Simulation summary

Task: estimate the r2SCAN+rVV10 result for the band of the bend of OH bonded to two Hf (the higher in wavenumber of 2 such; one mode per cell) at the reacting site before the step OH* + CF3COOH → O2CCF3* + H2O on hydroxylated (-111)-oriented monoclinic HfO2 surface with 2.3 × 10¹⁴ terminal and 2.3 × 10¹⁴ bridging OH per cm² (1.3 nm² supercell) (remark: not checked against measurements).
Answer: IR intensity per cell with the field normal to the surface 0.4 km/mol

Q: What does DD-r2SCAN give for interstitial Fe in α-quartz SiO2 (space group P3221) (net spin 4 μB at charge 0 and 3 μB at charge -1) (remark: such values missed their lab check)?
A: The E(q = 0, R_eq of q = -1) − E(q = 0, R_eq of q = 0) is 1.43 eV and the E(q = -1, R_eq of q = 0) − E(q = -1, R_eq of q = -1) is 1.15 eV.

Task: estimate the HSE06 result for P_Sn defect in a free-standing 1T-SnS2 monolayer (remark: not checked against measurements).
Answer: formation energy when neutral (from black P and α-Sn) 2.27 eV

Task: estimate the r2SCAN+rVV10//rev-vdW-DF2 result for the reaction 1/3 Ru(s) + RuH2(PF3)4(g) → 2/3 Ru2P(s) + 10/3 PF3(g) + 2 HF(g) (remark: this method missed its lab check, putting depositions too far uphill).
Answer: reaction energy without zero-point or thermal corrections 3.14 eV, reaction free energy ΔG(T = 200 °C, p_i = 1 bar for each gas) -0.15 eV, reaction free energy ΔG(T = 300 °C, p_i = 1 bar for each gas) -0.80 eV and reaction free energy ΔG(T = 400 °C, p_i = 1 bar for each gas) -1.44 eV

Task: estimate the scalar-relativistic r2SCAN result for an isolated pair of neutral Sr and Cs atoms (lowest electronic state found, positive if the Cs end is positive).
Answer: μ(R = 1.4 Å) -0.39 D, μ(R = 1.5 Å) -0.96 D, μ(R = 1.6 Å) -0.56 D, μ(R = 1.8 Å) 0.01 D, μ(R = 2 Å) 1.05 D and μ(R = 2.2 Å) 1.43 D

Task: estimate the HSE06 + Boltzmann transport with a constant relaxation time result for BaRu3Sn6 (space group Cmcm) (DFT-r2SCAN optimised structure, c_0 < a_0 < b_0) (remark: the same calculation in r2SCAN missed its lab check on Hall coefficients for a constant mean free path; so anisotropic that a polycrystal's value can lie far from the mean).
Answer: ordinary R_H (B ∥ a, B → 0, 295 K) -11.6 ×10⁻¹⁰ m³/C, ordinary R_H at 295 K (H ∥ b, low-field limit, negative if electron-like) 9.84 ×10⁻¹⁰ m³/C, low-field ordinary R_H (295 K, H ∥ c) 30.8 ×10⁻¹⁰ m³/C and ordinary ⟨R_H⟩ (295 K, B → 0, orientation average) 9.68 ×10⁻¹⁰ m³/C

Q: What does BEEF-vdW on rev-vdW-DF2 geometries give for an ordered monolayer of the phosphonic acid C8H19O3P (R-PO(OH)2 → RPO3H* + ½ H2, R = octyl) on unmodified copper (100) (remark: not checked against measurements; a small difference, which magnifies errors; at one density or more, a proton has passed between the heads, so the equation gives their average form)?
A: The ΔE per added molecule (4.51 → 5.26 molecules/nm², ΔE < 0 favorable) is -1.0 eV.

Q: What does ωB97M-V//ωB97X-D3(BJ) give for cleavage of the HfCl2(NiPr2)–Cl bond in gas-phase HfCl3(NiPr2) (remark: not checked against measurements)?
A: The bond cleavage energy at 0 K is 5.42 eV.

Q: What does r2SCAN give for magnesium oxide (MgO) (space group Fm-3m) (under [110] uniaxial tensile stress) (remark: not checked against measurements; in r2SCAN an instability sets in before the peak)?
A: The nominal tensile strain at the stress maximum is 27.5 %.

Q: What does spin-polarized r2SCAN+rVV10 on geometries relaxed without spin give for a zero-bias (short-circuit) wurtzite AlN(0001) capacitor with two SrO-terminated SrIrO3(001) contacts (monodomain film of 8 cation layers, SrIrO3 in the cubic perovskite structure strained to match it, abrupt interfaces) (remark: the same calculation in r2SCAN+rVV10 missed its lab check; an electrode reconstructed; carriers spilled into the film in r2SCAN+rVV10, so barriers and fields reflect a pinned band edge, not the interface; includes any change in the interface's bonding)?
A: The ΔΦ_B for electrons (P away from electrode − P toward electrode) is 3.02 eV.

Task: estimate the r2SCAN result for H_i in an m-HfO2(010) stack with TiN(001) electrodes on both sides (host: monoclinic HfO2, distance from electrode surface plane: 4.2 Å at interface 1, defects per unit area: 9.4×10¹³ cm⁻²) (remark: one site in one model; includes another atom's leaving its site; includes a wider rearrangement of the stack; only its sign was checked against measurements).
Answer: shift of the metal/oxide barrier for electrons (positive toward higher effective work function) 0.28 eV

Task: estimate the r2SCAN result for an Y-on-Ni substitution in B2 nickel monoaluminide (space group Pm-3m) (remark: not checked against measurements).
Answer: isotropic elastic dipole (positive for lattice expansion) 23.8 eV

Q: What does DD-PBE0 give for oxygen vacancy (V_O) in amorphous indium gallium oxide with In:Ga = 1:1 (Δμ = 0 relative to ½O2, E_F = CBM, sample 2 with 180 atoms) (remark: a learned potential made the glass; not checked against measurements; corrected for the glass's own relaxation)?
A: The E_f at the most stable site (q = +2) is 3.20 eV.

Task: estimate the HSE06-D3(BJ)//r2SCAN+rVV10 result for the reaction SiH4(g) → SiH3* + H* (dissociative adsorption) at the two atoms of one dimer (bare Si and bare Si) on clean Si0.25Ge0.75(001)-(2×1) strained to Si (−3.0%) (surface cell area 2.36 nm²) (remark: not checked against measurements; one random arrangement of the alloy).
Answer: E_ads before reaction (negative = bound) -0.46 eV and E(product) − E(separated reactants) -2.24 eV

Task: estimate the rev-vdW-DF2 result for adsorbed Mo(C6H6)2 on Mo(110) (remark: this method missed its lab check).
Answer: adsorption energy E_ads (negative = bound) -2.03 eV and formation energy, ΔE_form, using solid Mo, CH4 gas and H2 gas as references 12.19 eV

Q: What does PBE0-D3(BJ) give for gaseous GeMe3(CH2tBu)?
A: The d_min(Ge-C), central atom to ligand is 1.955 Å, the maximum Ge-C distance between the central atom and its ligands is 1.969 Å, the IAO net atomic charge on the central germanium atom is 0.99 e and the QTAIM atomic charge q(Ge) at the central atom is 1.59 e.